Simulation summary

ordered Ga<sub>0.4</sub>Al<sub>0.6</sub>P<sub>0.2</sub>Sb<sub>0.4</sub>As<sub>0.4</sub> (space group C2) by DFT (LDA) (remark: doubtful: it includes the strain energy of another functional's geometry) -> mixing enthalpy with respect to Imm2 Ga<sub>2</sub>Al<sub>3</sub>PAs<sub>4</sub> and Imm2 Ga<sub>2</sub>Al<sub>3</sub>PSb<sub>4</sub> 8.983 meV per atom